DFT results

Formula; Symmetry; Case; Method; EA (semi-local DFT) [eV]; Depth of the valence band maximum below the vacuum level in semilocal DFT [eV]; experiment
SrPb₂O₂Cl₂; C2/m, #12; (001) surface; r2SCAN+rVV10; 3.33; 6.03; -
CdSb₂O₄; P2₁/m, #11; (100) surface; r2SCAN+rVV10; 2.41; 5.08; -
KNa5P2; Immm; (010) surface; r2SCAN+rVV10; 2.34; 2.61; -
β-CdIn₂Se₄; I4̄, #82; (100) surface; r2SCAN+rVV10; 5.31; 6.71; -
IrSeI; F4̄3m, #216; (100) surface; r2SCAN+rVV10; 4.21; 5.52; -
Ga₂Al₂SeS₅; Pmc2₁, #26; (010) surface; r2SCAN+rVV10; 3.94; 6.57; -
monoclinic SiAs; -; (201̄) surface; r2SCAN+rVV10; 3.95; 4.80; -
berndtite (SnS₂); P3̄m1, #164; (0001) surface; r2SCAN+rVV10; 5.22; 6.81; SnS2 (P-3m1): electron affinity = 4.2 eV, ionisation energy = 6.44 eV (single crystal, 300 K, slight surface contamination, possible band bending, XPS)
stannite Cu₂CdSnTe₄; -; (001) surface; r2SCAN+rVV10; 4.35; 4.69; -
BiCuW₂O₈ (bismuth copper tungsten oxide); P1̄, #2; (001) surface; r2SCAN+rVV10; 3.28; 4.56; -
TlNbOBr4; C2; (100) surface; r2SCAN+rVV10; 5.50; 6.80; -
LiTl3Cl6; P21/c; (011) surface; r2SCAN+rVV10; 5.04; 6.91; -